Simulation summary

[r2SCAN on r2SCAN+rVV10 geometries] bare β-Ga2O3(010), surface Ga atom (bonded to 3 O, and to F of the adsorbate; 0.1 Å below the adsorbate-free surface's top heavy atom; one of 2 alike) beside reacted WF6 (split into F5W (on Ga and O) and F (on Ga)), coverage 0.73 per nm² (remark: the surface is metastable, as it has a lower form; other products may be lower): ground-state partial charge on Ga from Bader analysis = 1.94 e, net Bader charge of the core-ionized gallium atom, core-hole charge included = 2.35 e, peak-to-peak variation of the initial-state gallium 2p3/2 shift among like atoms = 0.62 eV
[DFT (r2SCAN)] CuAu-type In0.5Ga0.5As, S(As)–V(Ga), alternating In and Ga (001) planes (real alloy largely random), charge state -2: mean QTAIM charge q(Ga) of 2 atoms 4.3 Å from the centre of the defect = 0.64 e, mean QTAIM charge q(In) of 2 atoms 4.4 Å from the centre of the defect = 0.67 e, mean QTAIM charge q(In) of 2 atoms 5.2 Å from the centre of the defect = 0.68 e, atoms-in-molecules (AIM) charge of one arsenic atom 5.2 Å from the defect's center = -0.70 e, atoms-in-molecules (AIM) charge of one gallium atom 5.3 Å from the defect's center = 0.64 e